Relaxed structures from a DFT study of gaseous Ti(GeH3)(NMe2)3; name: tris(dimethylamido)(germyl)titanium

They can include metastable forms and fragments. An ion may have rearranged or come apart. Learned potentials proposed many of the starting structures.

The neutral form of Ti(GeH3)(NMe2)3 (6 C, 1 Ge, 21 H, 3 N and 1 Ti atoms, singlet), relaxed in ωB97X-D3(BJ):
32
pbc="F F F"
Ti -0.073 -0.078 0.061
Ge -1.612 -1.73 1.341
H -2.714 -2.397 0.472
H -0.873 -2.932 1.993
H -2.401 -1.095 2.52
C 1.634 -1.465 -2.042
N 0.381 -0.966 -1.521
C -0.769 -1.271 -2.358
H 1.621 -2.567 -2.145
H 2.463 -1.189 -1.374
H 1.849 -1.038 -3.04
H -1.697 -0.9 -1.89
H -0.892 -2.361 -2.494
H -0.681 -0.804 -3.358
C 2.14 -0.999 1.481
N 1.384 0.211 1.198
C 1.864 1.38 1.9
H 1.703 -1.862 0.949
H 2.121 -1.244 2.559
H 3.196 -0.903 1.165
H 1.813 1.244 2.998
H 1.263 2.261 1.633
H 2.917 1.598 1.639
C -1.545 2.082 1.024
N -1.12 1.447 -0.213
C -1.641 2.078 -1.405
H -1.149 1.534 1.896
H -2.647 2.083 1.12
H -1.191 3.128 1.089
H -1.324 3.136 -1.469
H -1.272 1.563 -2.304
H -2.748 2.059 -1.424

The cation of Ti(GeH3)(NMe2)3 (6 C, 1 Ge, 21 H, 3 N and 1 Ti atoms, charge +1, doublet), relaxed in ωB97X-D3(BJ):
32
pbc="F F F"
Ti 0.404 0.432 -0.47
Ge -0.982 -1.051 1.118
H -2.42 -1.059 0.583
H -0.349 -2.447 1.084
H -0.891 -0.413 2.51
C 1.123 -1.807 -1.866
N -0.048 -0.962 -1.634
C -1.256 -1.496 -2.238
H 1.007 -2.799 -1.395
H 2.038 -1.338 -1.462
H 1.282 -1.947 -2.948
H -2.117 -0.847 -2.034
H -1.479 -2.5 -1.835
H -1.132 -1.587 -3.33
C 2.431 -1.073 1.321
N 1.71 0.085 0.821
C 1.937 1.288 1.622
H 2.221 -1.959 0.71
H 2.13 -1.292 2.361
H 3.518 -0.886 1.313
H 1.562 1.163 2.653
H 1.433 2.163 1.175
H 3.013 1.521 1.664
C -1.879 1.791 -1.128
N -0.953 1.634 -0.008
C -1.391 2.328 1.191
H -1.478 1.322 -2.043
H -2.028 2.861 -1.351
H -2.862 1.337 -0.909
H -2.38 1.955 1.513
H -0.683 2.174 2.014
H -1.482 3.41 0.999

The anion of Ti(GeH3)(NMe2)3 (6 C, 1 Ge, 21 H, 3 N and 1 Ti atoms, charge -1, doublet), relaxed in ωB97X-D3(BJ):
32
pbc="F F F"
Ti -0.005 -0.095 -0.365
Ge -0.033 -1.144 -2.831
H 0.795 -0.466 -3.986
H -1.407 -1.338 -3.574
H 0.529 -2.615 -2.944
C -2.111 2.06 -0.357
N -0.713 1.725 -0.46
C 0.109 2.87 -0.76
H -2.51 2.513 -1.293
H -2.705 1.156 -0.146
H -2.31 2.793 0.459
H 0.054 3.651 0.034
H 1.165 2.567 -0.856
H -0.183 3.366 -1.713
C -1.399 -2.614 0.606
N -1.181 -1.2 0.77
C -1.674 -0.721 2.035
H -0.926 -3.221 1.413
H -0.984 -2.958 -0.357
H -2.482 -2.879 0.607
H -1.466 0.358 2.145
H -1.208 -1.239 2.906
H -2.776 -0.856 2.142
C 2.795 -1.145 0.03
N 1.853 -0.09 0.302
C 2.299 0.776 1.361
H 3.007 -1.775 0.925
H 2.408 -1.812 -0.76
H 3.777 -0.758 -0.325
H 3.25 1.303 1.11
H 2.487 0.232 2.316
H 1.542 1.552 1.569

The neutral form of Ti(GeH3)(NMe2)2 (4 C, 1 Ge, 15 H, 2 N and 1 Ti atoms, doublet), relaxed in ωB97X-D3(BJ):
23
pbc="F F F"
Ti -0.343 -0.223 -0.077
Ge -2.279 -1.853 -0.908
H -2.44 -3.192 -0.142
H -2.145 -2.278 -2.395
H -3.696 -1.217 -0.847
C 1.486 0.231 2.255
N 0.571 -0.62 1.524
C 0.352 -1.913 2.149
H 1.128 0.419 3.285
H 2.495 -0.22 2.327
H 1.588 1.209 1.758
H -0.074 -1.808 3.165
H 1.295 -2.487 2.232
H -0.355 -2.516 1.554
C 1.29 2.1 -1.161
N 0.146 1.216 -1.193
C -0.767 1.482 -2.292
H 1.877 2.034 -2.096
H 0.986 3.157 -1.03
H 1.961 1.835 -0.329
H -1.182 2.506 -2.239
H -0.274 1.359 -3.274
H -1.62 0.779 -2.267

The cation of Ti(GeH3)(NMe2)2 (4 C, 1 Ge, 15 H, 2 N and 1 Ti atoms, charge +1, singlet), relaxed in ωB97X-D3(BJ):
23
pbc="F F F"
Ti -0.565 0.266 0.73
Ge -1.43 -1.687 -0.647
H -1.591 -2.953 0.216
H -0.397 -1.969 -1.749
H -2.783 -1.359 -1.306
C 2.289 -0.806 0.631
N 0.975 -0.55 1.194
C 0.648 -1.275 2.42
H 3.076 -0.508 1.343
H 2.404 -1.878 0.401
H 2.419 -0.232 -0.296
H 1.305 -0.975 3.252
H 0.698 -2.367 2.275
H -0.397 -1.05 2.743
C 0.399 1.785 -1.734
N -0.494 1.429 -0.646
C -1.833 2.013 -0.697
H -0.035 1.481 -2.701
H 0.571 2.874 -1.747
H 1.365 1.28 -1.608
H -1.798 3.11 -0.601
H -2.366 1.733 -1.621
H -2.459 1.638 0.148

The anion of Ti(GeH3)(NMe2)2 (4 C, 1 Ge, 15 H, 2 N and 1 Ti atoms, charge -1, triplet), relaxed in ωB97X-D3(BJ):
23
pbc="F F F"
Ti -0.173 -0.378 -0.256
Ge -2.595 -1.549 -0.515
H -2.698 -3.093 -0.198
H -3.237 -1.557 -1.959
H -3.85 -1.053 0.304
C 1.094 0.203 2.528
N 0.644 -0.711 1.517
C 0.818 -2.089 1.904
H 0.558 0.07 3.497
H 2.182 0.095 2.757
H 0.93 1.245 2.205
H 0.269 -2.343 2.84
H 1.885 -2.365 2.074
H 0.431 -2.764 1.118
C 1.2 2.243 -1.186
N 0.271 1.173 -1.415
C -0.389 1.283 -2.692
H 2.009 2.283 -1.953
H 0.712 3.246 -1.194
H 1.691 2.126 -0.204
H -0.979 2.224 -2.788
H 0.322 1.263 -3.55
H -1.097 0.447 -2.835
